Calculated properties

the reaction Ru(C6H6)(tmm)* → Ru(C6H6)* + tmm* on Ru(0001), tmm: trimethylenemethane | RPBE//rev-vdW-DF2 (remark: this method puts whole depositions too far uphill) | reaction energy with each species adsorbed separately -2.55 eV
bare Mo(110) surface, reaction Mo(cht)(CO)3 → Mo(cht)(CO)2* + CO* (Mo(cht)(CO)3 = tricarbonyl(cycloheptatriene)molybdenum) at a full inhibitor layer of aniline (bound by aniline → C6H6N* + ½ H2; 2.6 per nm²), less one molecule per cell,, 1.54 nm² of surface per supercell | optB88-vdW//r2SCAN+rVV10 (remark: not checked against measurements) | reaction energy to the adsorbed products, relative to the separated reactants -3.40 eV